Calculated properties

Task: estimate the DFT-LDA result for LaIn2BiTe4 (P2/m) (+3.6% biaxial strain in the (001) plane, other dimensions held).
Answer: computed bandgap energy 0.00 eV

Q: What does r2SCAN meta-GGA give for tetragonal Ti3RhCo2 (P4/mmm) (remark: doubtful)?
A: The cell volume per atom is 13.8 Å^3/atom.

Q: What does r2SCAN meta-GGA give for Pt4ZrS5Se5 (P3m1) (remark: doubtful: it includes the strain energy of another functional's geometry)?
A: The E_form is -0.69 eV/atom.

Task: estimate the r2SCAN+D4 result for tetragonal LiMg2GaS4 (I-42m).
Answer: lowest optical phonon frequency at Γ (imaginary shown as negative) 124.8 cm^-1, mean electronic dielectric constant ε_∞ 4.099, long-wavelength refractive index n_∞ averaged over polarisation directions 2.025 and n_e − n_o 0.028

Q: What does HSE06 hybrid DFT give for rhombohedral VMo2CrO6 (R3)?
A: The cell volume per atom is 9.6 Å^3/atom.

Task: estimate the HSE06 hybrid DFT result for tetragonal LaIrAs (I4_1md) (-1% biaxial strain in the (100) plane).
Answer: computed bandgap energy 0.00 eV
Measurements on unstrained LaIrAs (I41md) find a band gap of 0 eV (a metal, no gap).

Task: estimate the MACE-MPA-0 (machine-learned potential) result for CaS (P63/mmc) (+1% uniaxial strain along [11-20], other dimensions held).
Answer: E_strain 0.677 meV atom⁻¹ and applied uniaxial stress (σ > 0 for tension) 0.908 GPa

Q: What does MACE-MPA-0 (machine-learned potential) give for tetragonal ZrCoAl5 (P4/mmm) (remark: without LO-TO splitting)?
A: The highest phonon wavenumber at q = 0 (without LO–TO splitting) is 383 cm^-1.